Simulation summary

DFT-r2SCAN run on C15 ScAl2 (space group Fd-3m) finished: average Sc Bader charge = 1.36 e, average Al Bader charge = -0.68 e
r2SCAN+rVV10 run on C3H6N4O (space group P21/c) finished: conduction-band effective mass = 7.80 m_0